DFT results

We ran HSE on a (100)-oriented surface of tetragonal sodium thioantimonate (10.6 Å thick) and found that its mean distance to the nearest neighbour is 2.539 Å, its distance between the film's outermost nuclei is 10.00 Å and its shortest distance between two atoms is 2.313 Å. We ran r²SCAN on V₂OH₄ (space group C2/m, #12) and found that its mean distance from H to its 2 nearest neighbours is 1.821 Å. We ran r²SCAN on Sr substituting for Ca in Ca2MgPd4Sb3 (space group P-4m2) (1 in 8) and found that its substitution energy is -0.21 eV. We ran r2SCAN+SOC on a (010)-oriented surface of Mg₂Y₃Au₃Zn (space group Amm2, #38) (13.0 Å thick) (remark: doubtful: it includes the strain energy of another functional's geometry) and found that its surface energy is 1.36 J/m². When Pb substituting for In (site 1 of 4) in In4Ga4Se7Te (space group Pm) (1 in 8) is calculated with r2SCAN+rVV10 (remark: doubtful), the net spin moment of the cell is 0.185 μB and the largest spin moment on one atom is 0.033 μB. We ran GGA-PBEsol on the (11-20) surface of TiTaCN (space group R3m) (7.7 Å film) (remark: doubtful) and found that its density of states within about 0.2 eV of the Fermi level is 0.426 states/eV per atom. When a Zr_Hf center in BaPbHf₂O₆ (space group Amm2, #38) (sublattice concentration 1/6) is calculated with r2SCANh, the computed widest gap near the Fermi level is 5.012 eV and the computed gap between filled and empty levels is 5.012 eV. We ran OFR2 on a Sc_Hf center (site 1 of 2) in Hf₄NbC₅ (space group C2/m, #12) (sublattice concentration 1/12) and found that its density of states within about 0.4 eV of the Fermi level is 0.213 states/eV per atom. We ran r²SCAN on a V_Al⁰ center in BiRu₂AlO₆ (space group R3, #146) (vs. pure elements, 40 atoms/cell) and found that its defect formation energy is 5.81 eV. When a (10-10)-oriented surface of Fe₆SiGe₂ (space group P-62m, #189) (5.6 Å thick) is calculated with HSE, the work function is 4.60 eV. When Al₅As₃Sb₂ (space group Imm2, #44) is calculated with r²SCAN, the mean electron mass is 0.33 electron masses. When a sheet of Sn4PtS3Se7 (space group Cm) (2 layers) is calculated with rev-vdW-DF2 (remark: doubtful), the ionization potential is 6.24 eV. We ran r²SCAN on a nanosheet of VTe₄ (space group P4/nbm, #125) (1-layer-thick film) and found that its net moment is 0.25 μB per atom. We ran r2SCAN+SOC on ZrMoN₂ (space group Pnma, #62) (remark: doubtful: it includes the strain energy of another functional's geometry) and found that its energy of formation is -1.29 eV per atom. We ran r²SCAN on a (10-10) film of Ti6SnSb2 (about 12 Å thick (on the ordered crystal's own axes), with Zr for the outermost Ti) (remark: doubtful: the cells may be in different spin or electronic states, so their differences needn't come from the stated change) and found that its work function is 3.56 eV. When a Hf_Ta center in TaCoSi (space group Pnma, #62) (sublattice concentration 1/8) is calculated with HSEsol, the density of states within about 0.4 eV of the Fermi level is 0.248 states/eV per atom.